DFT results

Cs6OCl4 [R-3c], +1% uniaxial strain along [0001] / MACE-MPA-0 (machine-learned potential) / strain energy Es: 0.266 meV per atom / σ_uniaxial (tensile > 0): 0.209 GPa
SnSi4Ge5 [R3m], -0.5% biaxial strain in the (10-10) plane / GFN1-xTB (tight binding) / strain energy Es: 0.492 meV per atom / average in-plane stress (tensile positive): -0.652 GPa
trigonal ordered Mg0.25Zn0.75O [No. 156], [0001] axis strained by -3%, remaining dimensions unchanged / rigid-ion Morse (force field) / strain energy Es: 5.150 meV per atom / σ_uniaxial (tensile > 0): -4.572 GPa
cubic Cs [No. 229], (111) biaxial strain, ε = +3% / PBE+SOC (remark: doubtful) / strain energy Es: 5.423 meV per atom
rhombohedral Sb2S3 [No. 166], -1.5% (0001) biaxial strain, out-of-plane dimension fixed / r2SCAN+D3(BJ) (remark: doubtful: it includes the strain energy of another functional's geometry) / strain energy Es: 7.172 meV per atom
MoTe2, two-dimensional crystal, biaxially strained in plane by +3% / PET-MAD-S 1.6 (machine-learned potential) / strain energy Es: 19.46 meV per atom / mean in-plane 2D stress (positive = tensile): 2.632 N/m
FeB-type HfSi [Pnma], +1% uniaxial strain along [100] / MACE-MPA-0 (machine-learned potential) / strain energy Es: 1.030 meV per atom / σ_uniaxial (tensile > 0): 1.947 GPa
Ge3Si3N8 [Pm], +1% uniaxial strain along [100], other dimensions held / PBE / strain energy Es: 1.120 meV per atom / σ_uniaxial (tensile > 0): 3.297 GPa
cubic ordered Ba0.5Sr0.5TiO3 [No. 225], (001) biaxial strain, ε = +4.5% / rVV10 / strain energy Es: 46.51 meV per atom / average in-plane stress (tensile positive): 12.08 GPa
monoclinic ordered Cd0.5Zn0.5S [No. 8], shear strain of +1.8% between the [100] and [010] directions / PET-OMat-S (machine-learned potential) / strain energy Es: 0.494 meV per atom / τ_shear: 0.379 GPa
tetragonal PbSiGe2 [No. 115], +2.4% [100] uniaxial strain / PET-OMat-S (machine-learned potential) / strain energy Es: 2.882 meV per atom / σ_uniaxial (tensile > 0): 1.477 GPa
rutile TiO2 [No. 136], (001) biaxial strain, ε = +2.4% / PBEsol / strain energy Es: 12.33 meV per atom / average in-plane stress (tensile positive): 8.001 GPa
rhombohedral ordered Cd0.5Zn0.5S0.5Se0.5 [No. 160], (0001) biaxial strain, ε = +0.5% / PBEsol+U / strain energy Es: 0.336 meV per atom / average in-plane stress (tensile positive): 0.494 GPa
Ga2TeSe [P-3m1], -0.75% uniaxial strain along [1-100] / MACE-MPA-0+D3(BJ) (machine-learned potential) / strain energy Es: 0.296 meV per atom / σ_uniaxial (tensile > 0): -0.470 GPa
PdNi3Si4 [Pm], +3.6% uniaxial strain along [001] / GFN1-xTB (tight binding) (remark: doubtful: it relaxed to a cell whose proportions differ from the given one's by over 8%) / strain energy Es: 3.946 meV per atom / σ_uniaxial (tensile > 0): 2.244 GPa
Ge5C3 [P-43m], -2% uniaxial strain along [001] / PET-OMat-S (machine-learned potential) / strain energy Es: 3.029 meV per atom / σ_uniaxial (tensile > 0): -3.385 GPa
K2Hf2O5 [Pnna], -2.25% biaxial strain in the (001) plane / PBEsol (remark: doubtful) / strain energy Es: 10.95 meV per atom
Ga2AlAs3 [Imm2], -0.75% biaxial strain in the (001) plane / GFN1-xTB (tight binding) / strain energy Es: 0.700 meV per atom / average in-plane stress (tensile positive): -0.649 GPa
rhombohedral ordered In0.8Ga0.2P0.6As0.4 [No. 160], (0001) biaxial strain, ε = +1.2% / GFN1-xTB (tight binding) / strain energy Es: 2.432 meV per atom / average in-plane stress (tensile positive): 1.221 GPa
cubic perovskite CsCdF3 [Pm-3m], +2% biaxial strain in the (001) plane, other dimensions held / r2SCAN / strain energy Es: 5.449 meV per atom / average in-plane stress (tensile positive): 2.818 GPa
tetragonal ordered Hf0.75Zr0.25O2 [No. 121], -1% [001] uniaxial strain / MACE-MPA-0 (machine-learned potential) / strain energy Es: 0.947 meV per atom / σ_uniaxial (tensile > 0): -2.716 GPa
trigonal ordered WS0.5Se1.5 [No. 156], (0001) biaxial strain, ε = +0.75% / PBE+D3(BJ) / strain energy Es: 1.579 meV per atom / average in-plane stress (tensile positive): 1.821 GPa
rhombohedral LuKS2 [No. 166], +3% (10-10) biaxial strain, out-of-plane dimension fixed / r2SCAN / strain energy Es: 15.43 meV per atom / average in-plane stress (tensile positive): 3.104 GPa
monoclinic Cu3NiPt2 [No. 8], -3% (001) biaxial strain, out-of-plane dimension fixed / EAM (force field) / strain energy Es: 30.23 meV per atom / average in-plane stress (tensile positive): -14.70 GPa